| compound | system | functional | remark | result |
|---|---|---|---|---|
| Al on Ga's site with added H near the interface of amorphous Al2O3 on β-Ga2O3(-201) | 0.5 Å into the β-Ga2O3 from interface 1 | HSE06 | one site in one model; not checked against measurements | binding energy (positive if bound) relative to interstitial H 4.3 Å into the β-Ga2O3 (Fermi level at the VBM of β-Ga2O3) 0.21 eV; binding energy (positive if bound) relative to interstitial H 4.3 Å into the β-Ga2O3 (Fermi level at mid-gap of β-Ga2O3) 0.21 eV; binding energy (positive if bound) relative to interstitial H 4.3 Å into the β-Ga2O3 (Fermi level at the CBM of β-Ga2O3) 0.21 eV |
| cubic In2O3 | S_O center, charge 0, C1 symmetry, local vibrational mode: the only one, mainly a stretch of In-S, in a phonon gap | PBEsol at r2SCAN's lattice | its lab check passed, but had no case like this; may lie within the host's longitudinal optical band | harmonic wavenumber 266 cm-1 |
| WO3 with an amorphous structure | reaction W-O + H2O → W-OH + H-O of one molecule with one W-O bond, chosen W–O bond of 1.69 Å (attacked W: 5 O neighbours, leaving O: 1 W neighbours) | PBE0-D3(BJ) on r2SCAN+rVV10 geometries | barely checked against measurements; a learned potential made the glass; its cells are open ones, with large voids; probably about 0.2 eV too low, to judge by coupled cluster on molecules; the search is unsure in glasses with a metal; the attacked bond doesn't fully break | transition-state energy (relative to the free gas and the empty glass) 0.62 eV; activation barrier (from the molecule's lowest state beside the bond) 1.17 eV |
| beta-Ga2O3 | Nb_Ga center, charge +1, spin 1/2, on the Ga site with 6 O at a mean 2.00 Å, about Cs symmetry, nucleus: O with 2 Ga at 1.88 Å and 1 Nb at 1.97 Å, 1.97 Å from the atom with the most spin | PBEsol on HSE06 geometries | - | isotropic ¹⁷O hyperfine coupling a 2.60 MHz; axial ¹⁷O hyperfine coupling b (A∥ = a + 2b) 1.28 MHz; quadrupole coupling eQVzz/h of ¹⁷O 3.98 MHz; net spin on the atom (in its Voronoi cell) -0.002 electrons |
| gaseous LaPhCl2 | name: dichloro(phenyl)lanthanum | ωB97M-V//ωB97X-D3(BJ) | - | change in the cation's energy on relaxing from the neutral's geometry (the cation is rearranged) -1.50 eV; change in the anion's energy on relaxing from the neutral's geometry (the anion is rearranged) -0.11 eV |
| Pca2_1 Hf0.5Zr0.5O2(111) ferroelectric capacitor with Rh(111) electrodes under short-circuit boundary conditions | 6 cation planes thick, ordered alloy, fcc Rh strained to fit the film, abrupt single-domain model, polarization counted from cubic fluorite, with 1/2 F added for each outermost cation at its top interface | r2SCAN+rVV10 | not checked against measurements; rough, as the potential in the film isn't linear; such voltages were far off in lab checks, mostly with the wrong sign | built-in voltage (top electron barrier minus bottom, at zero displacement field) 0.06 V |
| the reaction SiCH3* → CH3* + Si* on Si-terminated IrSi(011) (axes b < a < c) precovered with 12.7 Si per nm² | 1.57 nm² cell | rev-vdW-DF2 | - | C-Si distance in the transition state (breaking bond) 2.19 Å; magnitude of the transition state's imaginary frequency (rigid slab) 226 cm-1; net Bader charge on the adsorbate in the transition state -0.14 e; zero-point correction to the forward barrier -0.06 eV |
| amorphous Ga-Zn-O with Ga:Zn = 2:1 | O atom (neighbours Ga at 1.91 Å (which has 4 O), Ga at 1.97 Å (4 O), Ga at 2.09 Å (5 O), Zn at 2.25 Å (4 O); 2.0 Å from the defect) at an O vacancy (charge +2; the missing O was bonded to 2 Ga and 1 Zn; nearest metals Zn at 1.9 Å, Ga at 1.9 Å, Ga at 3.0 Å, Zn at 3.3 Å and Ga at 3.5 Å), smeared by 1 eV, energy axis anchored to the peak position measured for ZnO | LAK with a full core hole on r2SCAN geometries | not checked against measurements; a learned potential made the glass | peak cross-section of the O K-edge absorption (1st of 2 peaks) 1.31 Mb; peak cross-section of the O K-edge absorption (2nd of 2 peaks) 0.64 Mb |